formula, symmetry, case, functional, remark, result
CuMnRhSe4, Imma, -, r²SCAN, not the ground state, density of states within about 0.4 eV of the Fermi level 0.370 states/eV per atom; spin polarisation near the Fermi level 49.01 %; largest spin moment on one atom 3.595 μB
La2Ru2Ir2As3P, C2, -, OFR2, -, density of states within about 0.4 eV of the Fermi level 0.524 states/eV per atom
V2CoPd, P4/mmm, -, r²SCAN+SOC, -, density of states within about 0.4 eV of the Fermi level 0.989 states/eV per atom
Pt2CuGa3, R-3c, -, r²SCAN, -, density of states within about 0.4 eV of the Fermi level 0.328 states/eV per atom
Sr2RhNi3Sb4, P-4m2, "neutral missing nickel atom (5-fold site), 30-atom cell", BEEF-vdW, -, density of states within about 0.4 eV of the Fermi level 0.619 states/eV per atom
Ni4Ga3Ge, R3, "neutral gallium on the nickel site (next to 6 Ga, 1 Ge and 6 Ni), 32-atom cell", PBEsol, -, density of states within about 0.4 eV of the Fermi level 0.337 states/eV per atom
D022 titanium trialuminide, I4/mmm, "zirconium at the aluminum position (site 1 of 2), 1 in 27", PBEsol, -, density of states within about 0.4 eV of the Fermi level 0.481 states/eV per atom
NbPd14Au, P4/mmm, -, MS1, -, density of states within about 0.4 eV of the Fermi level 1.075 states/eV per atom
NbMnFeAl, F-43m, "Mo substituting for Nb, 1 in 8", r²SCAN+rVV10, doubtful, density of states within about 0.4 eV of the Fermi level 0.550 states/eV per atom; spin polarisation near the Fermi level -27.35 %; net spin moment of the cell 40.26 μB; largest spin moment on one atom 3.473 μB
Ti2Pd2Au2InAl, P-4m2, "neutral missing aluminum atom, 32-atom cell", HSE06, "doubtful: the average over energy may be far from the value at the Fermi level itself, and can even change the other way", density of states within about 0.4 eV of the Fermi level 0.451 states/eV per atom
Hf3Ir2CuAl3, P31m, -, SCAN, -, density of states within about 0.4 eV of the Fermi level 0.352 states/eV per atom
Pd6AuAg, P4/mmm, -, HSE06, -, density of states within about 0.4 eV of the Fermi level 0.751 states/eV per atom
Ca4CuSe5, Immm, -, PBEsol, -, density of states within about 0.4 eV of the Fermi level 0.413 states/eV per atom
SnPtGe, F-43m, "Al substituting for Ge, 1 in 8", r²SCAN+SOC, doubtful, density of states within about 0.4 eV of the Fermi level 0.326 states/eV per atom
La2Y3ScTe6, C2/m, "bismuth at the yttrium position (site 2 of 2), 11.1% Bi", HSE06, -, density of states within about 0.4 eV of the Fermi level 0.451 states/eV per atom
MgSc2Br6, C2/m, "neutral interstitial scandium, 27-atom cell", HSE06+D3(BJ), -, density of states within about 0.4 eV of the Fermi level 0.216 states/eV per atom
Ca5Pb3, P6_3/mcm, -, PBEsol, -, density of states within about 0.4 eV of the Fermi level 0.673 states/eV per atom
Fe2CoPd9, P4/mmm, "nickel at the cobalt position, 1 in 4", r²SCAN+rVV10, "doubtful: the run may have ended in a false, metastable or unconverged electronic or spin state", density of states within about 0.4 eV of the Fermi level 0.736 states/eV per atom; spin polarisation near the Fermi level -41.89 %
ScGe2, Cmcm, "As substituting for Ge (next to 2 Ge and 6 Sc), 1 in 36", HSE06, doubtful, density of states within about 0.4 eV of the Fermi level 0.290 states/eV per atom
Au4In7Bi, P-43m, -, vdW-DF2, -, density of states within about 0.4 eV of the Fermi level 0.341 states/eV per atom
PuOsB4, Cmmm, -, HISS, not the ground state, density of states within about 0.4 eV of the Fermi level 0.084 states/eV per atom; spin polarisation near the Fermi level 6.29 %; largest spin moment on one atom 4.475 μB
Ta2Si, I4/mcm, "Ru substituting for Ta, 1 in 16", HSE06, -, density of states within about 0.4 eV of the Fermi level 0.420 states/eV per atom
Sc4IrAl3, Pmmm, "neutral missing aluminum atom (next to 4 Al, 2 Ir and 8 Sc), 32-atom cell", HSE06, -, density of states within about 0.4 eV of the Fermi level 0.307 states/eV per atom
Nb3Ag, Fm-3m, -, r²SCAN, -, density of states within about 0.4 eV of the Fermi level 0.943 states/eV per atom; shear modulus (Hill average) 34.25 GPa; Young's modulus (Hill average) 96.29 GPa; energy of mixing from Nb and Ag in the Im-3m structure 290.6 meV/atom; Poisson's ratio (Hill average) 0.406; longitudinal speed of sound in a polycrystal 4.895 km/s